Calculations on Y(Si) in 4H-SiC (space group P63mc) (defects of charge -1 on quasi-cubic Si sites of the 4H lattice, mean over crystal directions, ignoring scattering by free carriers) with PBEsol (partly with r2SCAN force constants) + T-matrix and Boltzmann transport (remark: the same calculation in r2SCAN missed its lab check on dopants that give free carriers; the defect's scattering is probably a little low; rough, as it's largely extrapolated to long waves; from a small supercell, whose images affect the defect strongly) yield a lattice thermal conductivity at 300 K (1e21 defects/cm³) of 51.4 W/(m K).